DFT results

According to LAK with a full core hole on r2SCAN geometries, an O atom (neighbours In at 2.14 Å (which has 5 O), In at 2.16 Å (5 O), In at 2.18 Å (6 O), In at 2.24 Å (5 O)) in amorphous In2O3 (defect-free, quenched sample 1, 1 eV broadening, energy scale calibrated to ZnO's measured peak) (remark: such values missed their lab check; a learned potential made the glass) has an O K-edge absorption onset at a cross section of 0.25 Mb of 531.80 eV, an O K-edge absorption centroid position in the 528–548 eV window of 538.14 eV, an energy of the 1st of 4 peaks in the oxygen K-edge X-ray absorption spectrum of 533.7 eV, a photon energy of O K-edge absorption peak 2 of 4 of 536.8 eV, a photon energy at the 3rd of 4 O K-edge absorption maxima of 543.6 eV and an O K-edge XAS peak position (4th of 4 peaks) of 546.5 eV.
According to DD-RSH-CAM, an interstitial fluorine atom in beta-gallium sesquioxide has a shortest F–Ga bond length, q = -1 of 1.89 Å.
At the ωB97X-D3(BJ) level, the gas-phase oxidative addition RhCp(CO) + CH4 → RhH(CH3)Cp(CO) shows a q_Hirshfeld(Rh) in the product of 0.32 e.
According to HISS, near-interface oxygen vacancy in a-SiO2/a-InGaZnO4, structural model 2 (z = 5.2 Å into a-InGaZnO4 (z = 0 at interface 1), bonding neighbors: 1 Ga, 1 In, 2 Zn) (remark: one site in one model; a nearby site is lower; a lower state of another sort isn't counted; not converged with the cell's size; a lower structure may be missing; the same calculation in HSE06 missed its lab check) has a Hubbard U of the defect level, U_eff, with q = +1 as the middle charge state of -1.00 eV.
At the r²SCAN level, amorphous In2O3 with one added Al atom (ε_F = E_g/2, referenced to the VBM) (remark: not checked against measurements; a learned potential made the glass) shows a lowest-energy charge state of 3 e.
According to a collision-limit estimate on ωB97M(2)//PBE0-D3(BJ), the gas-phase reaction NiCl2(tmeda) → NiCl2 + tmeda (tmeda: tetramethylethylenediamine) (remark: not checked against measurements) has a maximum possible log10 k∞ at 200 °C, k∞ in s⁻¹ of -7.6, a maximum possible log10 k∞ at 300 °C, k∞ in s⁻¹ of -3.0 and a maximum possible log10 k∞ at 400 °C, k∞ in s⁻¹ of 0.2.
According to LC-ωPBE-D3(BJ)/SMD//B3LYP-D4, Si–Si bond cleavage in the SiGe cluster model SiH2(OH)-Si(GeH3)3 by HF2⁻ in aqueous solution (extra explicit waters: 3, etchant: 1 M, mechanism: associative) (remark: this method missed its lab check) has a Gibbs free energy barrier at 25 °C (largest rise from the reactants or any preceding minimum) of 65.6 kJ mol⁻¹ and a per-bond log10 TST rate (rate in s⁻¹) for 1 M etchant at T = 25 °C of 1.3.
According to CCSD(T)//PBE0-D3(BJ), the gas-phase reaction GeCl4 + H2O → GeCl3(OH) + HCl (remark: not checked against measurements) has a ΔH_298K for the reaction of 22.6 kJ mol⁻¹.
At the RPBE level, LiAg2Al (space group Fm-3m) (remark: not checked against measurements) shows a squared Drude plasma energy of 65.5 eV².
According to r²SCAN, a Zn atom (neighbours O at 1.92, 1.94 and 2.22 Å; H at 1.62 Å; nearest metal Ga at 3.29 Å; 1.62 Å from the defect) at interstitial H (charge -1; as H on metal; nearest metals Zn at 1.6 Å, Ga at 1.8 Å, In at 3.0 Å, In at 3.2 Å and Zn at 3.3 Å) in amorphous oxide with a metal composition of In:Ga:Zn = 2:1:1 (remark: such values missed their lab check; a learned potential made the glass; usually not the lowest form at this charge) has a C_Q (e²qQ/h) of ⁶⁷Zn of 30.9 MHz and an electric field gradient asymmetry parameter of 0.49.
At the DFT-LDA level, wurtzite-structure AlN containing 25 at.% strontium and 25 at.% zirconium relative to total cations (cell and ions relaxed to zero stress, single Al24Sr12Zr12N48 SQS cell) shows a static dielectric constant perpendicular to c at fixed strain of 13.39 and a static dielectric constant along c at fixed strain of 16.82.
At the HISS level, O_i point defect near the interface of a-Al2O3 on a-InGa3Zn2O8 (amorphous Al2O3 layer, 2.9 Å away from interface 2, bonded to 4 aluminum atom(s) when the charge is +2 and 3 when it is -2) (remark: one site in one model; shallow levels aren't counted; the defect moves or rebonds away from this site) shows a stable charge state at the VBM of amorphous InGa3Zn2O8 of 2 e and a q at E_F = E_CBM of amorphous InGa3Zn2O8 of -2 e.
According to ωB97M-V//ωB97X-D3(BJ), Ta(NH2)5 → Ta(NH2)4 + NH2 (gas phase) (remark: not checked against measurements) has a dissociation energy at 0 K of 3.54 eV.
At the r2SCAN+rVV10//rev-vdW-DF2 level, CHC(ads) on Co(0001) (simulation cell of 0.85 nm² in the surface plane) (remark: not checked against measurements; the surface itself rearranges; its magnetic state may differ from rev-vdW-DF2's) shows an average formation energy per adsorbed species at 9.4 per square nanometre, relative to CH4 and H2 in the gas phase of 3.83 eV.
At the r²SCAN level, an O atom (neighbours In at 2.10 Å (which has 7 O), In at 2.10 Å (5 O), In at 2.17 Å (4 O), In at 2.28 Å (7 O); 2.95 Å from the defect) at an O vacancy (charge +1; the missing O was bonded to 3 In and 1 Ga; nearest metals Ga at 2.1 Å, In at 2.1 Å, In at 2.3 Å, In at 2.5 Å and Ga at 3.3 Å) in amorphous In-Ga oxide (In:Ga = 1:1) (remark: not checked against measurements; a learned potential made the glass; this form is never the stable one in HSE06) shows a Fermi contact coupling A_iso of ¹⁷O of -67.6 MHz, a principal ¹⁷O hyperfine coupling constant of smallest magnitude of -56.6 MHz, a ¹⁷O hyperfine tensor eigenvalue of second-largest magnitude of -57.1 MHz and a ¹⁷O hyperfine tensor eigenvalue of greatest magnitude of -89.0 MHz.
According to rev-vdW-DF2, an ordered monolayer of the phosphonic acid C11H25O4P (R-PO(OH)2 → RPO3H* + H*, R = 11-hydroxyundecyl, H* on a surface anion) on pristine (001) facet of monoclinic-phase HfO2 (3.79 molecules/nm², 1 per cell) (remark: includes a rearrangement of the surface) has a N_gauche in the tails of 0 per cell, a number of adsorbate–surface bonds averaged over the molecules of 3 per molecule and a bond length ⟨r(O_mol–Hf_surf)⟩ of 2.28 Å.
At the r2SCAN + T-matrix and Boltzmann transport level, indium-site antimony in IGZO (space group R3m) (ordered structure, +2 charge state, defect concentration 1×10²⁰ cm⁻³, 300 K, RTA, electron-phonon scattering neglected) (remark: this method missed its lab check on dopants that give free carriers; the defect's scattering is probably a little low; the real, disordered material conducts heat much less well) shows a 50% accumulation frequency of the lattice thermal conductivity of 1.6 THz and a mean free path below which phonons carry 50% of the heat of 220 nm.
At the r²SCAN level, Sn substituting for Al at the Σ3 (112)[1-10] symmetric tilt grain boundary in NiAl with the CsCl structure (area per solute atom of 0.80 nm²) (remark: not checked against measurements) shows an E_seg,min (from a substitutional site in bulk NiAl, negative if bound) of -0.32 eV.
At the r2SCAN on r2SCAN+rVV10 geometries level, an O atom (in CO; bonded to C) of the adsorbed product of the step Mo(CO)6 → Mo(CO)5* + CO* on clean Cu(111) (1.14 nm⁻² coverage) (remark: the product may have lower forms) shows a ground-state QTAIM charge of O of -1.06 e, a final-state Bader charge of O, including the core-hole charge of -0.72 e and a Bader electrons gained by the adsorbate upon core-hole creation (overestimates the charge transfer) of 1.02.
At the LAK on r2SCAN geometries level, an O atom (bonded to 1 In and 3 Zn at 1.91 to 2.16 Å) (the 2nd highest in coupling of 3 such) in amorphous In-Zn-O with In:Zn = 1:3 (defect-free, melt-quenched sample 4) (remark: such values missed their lab check; a learned potential made the glass) shows a C_Q(¹⁷O) of 1.31 MHz.
At the PBEsol on r2SCAN geometries level, an extra Sr atom in organosilicate glass (SiCOH) with one methyl group to each Si (mean over cells' lowest sites) (remark: not checked against measurements; the glass is a bond-switching model) shows a (2+/0) thermodynamic transition level above the valence band edge of 3.16 eV.
At the DD-PBE0 level, O2 as a molecular interstitial in an amorphous oxide with cation composition Ga:Zn = 1:5 (located by a void, where at net charge 0 it sits as triplet molecular O2, one O free of metal bonds and the other forming a 2.47 Å Zn–O bond, electron chemical potential at the CBM, gaseous O2 as reference state) (remark: a learned potential made the glass; not checked against measurements, and a related check on crystals missed; without dispersion; one site in one model) shows a formation energy of the defect in the 0 charge state of 1.20 eV and a formation energy of the defect in the -1 charge state of -0.22 eV.
At the PW6B95-D3(BJ)//ωB97X-D3(BJ) (ωB97X-V for some structures) level, the gas-phase reaction MoCl5 + Si(NH2)4 → Mo(NHSi(NH2)3)Cl4 + HCl (second reactant: a molecular model of an amino group; surface modeled: silicon nitride) (remark: not checked against measurements; another of the model's groups binds in the highest saddle, which may lie too low) shows an activation enthalpy ΔH‡ at 298 K for the doublet pathway from isolated reactants of -19.1 kJ mol⁻¹.
At the PBEsol ΔSCF on r2SCAN geometries level, interstitial F next to interstitial H in diamond-cubic Ge (space group Fd-3m) (at the measured lattice, charge 0, atom: Ge with 4 Ge at 2.43 to 2.45 Å, 4.9 Å from the defect) (remark: such values missed their lab check; one k-point can split like atoms by about 0.3 eV) shows a Ge 2p core-level shift relative to the perfect crystal of -0.10 eV.
According to r²SCAN, a Cu_Si substitutional defect at the Σ5 (310)[001] symmetric tilt GB in NiSi2 (fluorite) (solute at the Si site with the most free volume, 1 atom per 0.92 nm²) (remark: not checked against measurements) has an E_seg vs. substitutional solute in bulk NiSi2 (E_seg < 0: segregation favored) of 1.01 eV.
At the transition-state theory on r2SCAN+rVV10 level, MoO2Br2 adsorbed on a full inhibitor layer of aniline (bound by aniline → C6H6N* + ½ H2; 2.6 per nm²), less one molecule per cell, on clean Mo(110) (lateral cell area: 1.54 nm²) (remark: not checked against measurements; with estimated vibrations) shows an activation energy of non-dissociative desorption at 400 °C (Arrhenius) of 5.62 eV, a lg(A/s⁻¹) for desorption of the undissociated molecule, T = 400 °C of 18.2, a log10[k_des,mol (s⁻¹)] at 250 °C of -35.9, a log10[k_des,mol (s⁻¹)] at 400 °C of -23.8 and a log10[k_des,mol (s⁻¹)] at 550 °C of -16.2.
At the transition-state theory on CCSD(T)//ωB97M-V level, the gas-phase reaction NbHCl4 → NbCl3 + HCl (remark: not checked against measurements; the products need a change of spin) shows a decadic logarithm of k∞ in s⁻¹ at a temperature of 200 °C of -6.3, a decadic logarithm of k∞ in s⁻¹ at a temperature of 300 °C of -2.8 and a decadic logarithm of k∞ in s⁻¹ at a temperature of 400 °C of -0.2.
According to HSE, an O atom (bonded to 1 Ga at 1.91 Å, 1 Hf at 2.09 Å and 2 In at 2.16 to 2.33 Å; 2.2 Å from the defect's centre; 1.1 Å into the amorphous In3GaZn2O8 from the interface) at an O vacancy (charge +2; 1.6 Å into the amorphous In3GaZn2O8 from the interface) in a stack of amorphous HfO2 on amorphous In3GaZn2O8 (remark: one small model of the interface; includes a wider rearrangement of the stack) has an oxygen partial atomic charge (IAO scheme, ground state) of -0.79 e.
According to rev-vdW-DF2, the dissociation of adsorbed RuO(C6H6) into adsorbed Ru(C6H6) and O on Ru(10-15) (remark: the barrier may be too low, as DFT didn't follow the whole path) has a r(Ru···O) of the scissile bond in the transition structure of 2.35 Å, a ν‡ (magnitude of the imaginary frequency, fixed slab) of 109 cm-1, a net Bader charge of the adsorbate at the transition state of -0.89 e and a ZPVE correction to the forward barrier height of 0.02 eV.
According to r²SCAN, aluminium nitride (space group P6_3mc) (WZ structure, constant hydrostatic P = 8 GPa, (0001)[1-100] shear loading, other σ_ij relaxed, stress and strain referenced to the unsheared crystal at P) has a strain enthalpy ΔH at shear strain γ = 21% of 151.7 meV per atom, a strain enthalpy ΔH at shear strain γ = 24.5% of 196.9 meV per atom, a strain enthalpy ΔH at shear strain γ = 28% of 243.6 meV per atom and a strain enthalpy ΔH at shear strain γ = 31.5% of 288.9 meV per atom.
According to r2SCAN+rVV10, polar orthorhombic (Pca2_1) HfO2, Al on 12.5% of cation sites, Ti on 6.25% of cation sites, compensating O vacancies on 3.12% of O sites (mechanically free, single Hf26Al4Ti2O62 SQS, monodomain, long axis as 1, polarization as 3, sign of P taken from the fluorite reference) (remark: not checked against measurements; the polar phase is strongly distorted) has an e33 of -2.28 C/m2, an e31 of -2.15 C/m2, an e32 of -1.83 C/m2, an e15 of -0.28 C/m2 and an e24 of 0.67 C/m2.
According to r²SCAN, the Rh vacancy on fcc Rh(100) (in a larger cell of 175 sites, ideal cut) (remark: this method missed its lab check on pure metals' adatoms; may include the magnetism of the slab's underside; uses lower magnetic states in which it wasn't relaxed) has a migration barrier of 0.96 eV.